Simulation summary

crystal  space group  system  method  ground-state partial charge on zinc from Bader analysis [e]  Bader charge difference Δq of Zn (defective minus pristine crystal) [e]
ZnGaInO4  P2/m  oxygen-site fluorine (F_O), Ga and Zn ordered in rows, charge +1, on the O site with 1 Zn at 1.98 Å and 3 In at 2.15 to 2.17 Å, atom: Zn with 4 O at 1.94 to 2.15 Å and 1 F at 2.15 Å, 2.2 Å from the defect  r²SCAN  1.34  0.01